Benchmark for BaPt(CN)4·4H2O (C2/c)

Density. Calculations give 3.34 g/cm³ with r2SCAN+rVV10. Measurements give 3.05 g/cm³ and 3.09 g/cm³ (single crystal).